First-principles data

Formula	Symmetry	Theory	Result
SmHoBr₃	No. 12	r2SCAN+rVV10 shifted to the HSE06 gap	refractive index extrapolated to infinite wavelength 2.74; optical permittivity ε_opt 7.51; refractive index n (λ = 589 nm) 2.36; long-wavelength refractive-index anisotropy 0.308; Δn(589 nm) 1.316; direct absorption onset at α = 1 μm⁻¹ 1.31 eV
Ca₄SeS₃	No. 123	r2SCAN shifted to the HSE06 gap	refractive index extrapolated to infinite wavelength 2.16; optical permittivity ε_opt 4.66; refractive index n (λ = 589 nm) 2.25; long-wavelength refractive-index anisotropy 0.001; Δn(589 nm) 0.002; Abbe value 18
Bi3W2SbO12	P1	r2SCAN shifted to the HSE06 gap	refractive index extrapolated to infinite wavelength 2.34; optical permittivity ε_opt 5.47; refractive index n (λ = 589 nm) 2.43; long-wavelength refractive-index anisotropy 0.063; Δn(589 nm) 0.080; Abbe value 20
Cs2SrCaBi2	P-4m2	r2SCAN shifted to the HSE06 gap + spin-orbit coupling	refractive index extrapolated to infinite wavelength 2.63; optical permittivity ε_opt 6.92; refractive index n (λ = 589 nm) 3.35; long-wavelength refractive-index anisotropy 0.002; Δn(589 nm) 0.045; direct absorption onset at α = 1 μm⁻¹ 1.50 eV
Cs₂LiErBr₆	No. 166	r2SCAN+rVV10 shifted to the HSE06 gap	refractive index extrapolated to infinite wavelength 1.80; optical permittivity ε_opt 3.24; refractive index n (λ = 589 nm) 1.83; long-wavelength refractive-index anisotropy 0.004; Δn(589 nm) 0.005; Abbe value 33
AcGaS₃	No. 12	r2SCAN+rVV10 shifted to the HSE06 gap	refractive index extrapolated to infinite wavelength 2.40; optical permittivity ε_opt 5.76; refractive index n (λ = 589 nm) 2.51; long-wavelength refractive-index anisotropy 0.093; Δn(589 nm) 0.107; Abbe value 17
Li₂TlPS₄	No. 121	r2SCAN shifted to the HSE06 gap	refractive index extrapolated to infinite wavelength 2.30; optical permittivity ε_opt 5.28; refractive index n (λ = 589 nm) 2.42; long-wavelength refractive-index anisotropy 0.026; Δn(589 nm) 0.030; Abbe value 14
RbLuBeS₃	No. 63	r2SCAN shifted to the HSE06 gap	refractive index extrapolated to infinite wavelength 2.11; optical permittivity ε_opt 4.44; refractive index n (λ = 589 nm) 2.18; long-wavelength refractive-index anisotropy 0.098; Δn(589 nm) 0.119; Abbe value 21